formula; space group; functional; result
RuSr3O6; P2_1/c; r²SCAN; "4d-projected electron count per Ru site in the occupied bands 5.4; E_F-referenced center of mass of the occupied Ru 4d partial DOS -4.77 eV; 2p-projected electron count per O site in the occupied bands 5.1; E_F-referenced center of mass of the occupied O 2p partial DOS -2.37 eV"
TaZr2Mg; Pmmm; r²SCAN; "4d-projected electron count per Zr site in the occupied bands 3.3; E_F-referenced center of mass of the occupied Zr 4d partial DOS -1.50 eV; 5d-projected electron count per Ta site in the occupied bands 4.0; E_F-referenced center of mass of the occupied Ta 5d partial DOS -1.51 eV"